## SbTeI [P63mc]
r2SCAN+rVV10 results
crystallographic density D_x: 5.72 g/cm3
formation energy with respect to competing phases: -27 meV per atom
crystal binding energy relative to isolated atoms: 2.51 eV/atom
experiment: SbTeI (orthorhombic): density = 5.96 g/cm³ (X-ray density)

## Mn3NiZnGa intermetallic [Immm, #71]
DFT (r2SCAN) results
crystallographic density D_x: 7.26 g/cm3
formation energy with respect to competing phases: 26 meV per atom
crystal binding energy relative to isolated atoms: 3.31 eV/atom
total DOS at the Fermi energy: 0.36 per eV per atom